DFT results

CuZn3Al12 (P4/mmm) was studied in DFT-r2SCAN, where its C11 equals 136 GPa, its C12 equals 71.4 GPa, its C13 equals 71.1 GPa, its C33 equals 138 GPa, its C44 equals 36.6 GPa and its C66 equals 35.6 GPa.

CuMoTeO6 (P-42_1m) was studied in r²SCAN+U+rVV10, where its electron occupation of the 3d subshell per copper atom equals 9.1, its occupied Cu 3d band center relative to the valence band maximum equals -3.44 eV, its electron occupation of the 4d subshell per molybdenum atom equals 3.4, its occupied Mo 4d band center relative to the valence band maximum equals -4.15 eV, its electron occupation of the 5s subshell per tellurium atom equals 1.4 and its occupied Te 5s band center relative to the valence band maximum equals -7.80 eV.

Within DFT-r2SCAN, ScTi5In2 (Amm2) is found to have an average volume per atom of 19.4 Å³/atom.

CrAs4 (C2/c) was studied in DFT-r2SCAN, where its net magnetic moment μ equals 0.00 Bohr magnetons per atom.

GdRh5 (P6/mmm) was studied in DFT-r2SCAN, where its calculated bandgap equals 0.00 eV.

Within DFT-r2SCAN, high-pressure orthorhombic iron tetraphosphide is found to have an average QTAIM atomic volume of Fe of 10.0 Å3 and an average QTAIM atomic volume of P of 15.1 Å3.

Within DFT-r2SCAN, SrSn (Cmcm) is found to have a ΔHf of -0.80 eV per atom.

Within r²SCAN+U, Cu2MnCr3O8 (R-3m) is found to have an interband ε2 at 0.5 eV of 2.1, an interband ε2 at 0.75 eV of 2.6, an interband ε2 at 1 eV of 3.3, an interband ε2 at 1.25 eV of 5.5, an interband ε2 at 1.5 eV of 4.1 and an interband ε2 at 2 eV of 2.8.

ScInCrF6 (C2) was studied in r²SCAN+U, where its mean local plus induced spin moment per Cr atom equals 4 μ_B.

Sr6Ge2ON (P2_1/c) was studied in r²SCAN+rVV10, where its density of states at the Fermi energy equals 0.59 per eV per atom.

RuBiAs (P2_1/c) was studied in DFT-r2SCAN, where its electric field gradient Vzz at Ru equals 2.03 ×10²¹ V/m², its ruthenium electric field gradient (EFG) asymmetry parameter equals 0.73, its Ru quadrupolar coupling constant CQ (absolute value) equals 22.6 MHz, its highest Ru NQR frequency equals 6.24 MHz, its electric field gradient Vzz at Bi equals 59.3 ×10²¹ V/m² and its bismuth electric field gradient (EFG) asymmetry parameter equals 0.50.

MnGe3I8 (R-3m) was studied in r²SCAN+U+rVV10, where its effective mass of conduction electrons within the a–b plane equals 0.29 mₑ and its electron effective mass along the c axis equals 1.6 mₑ.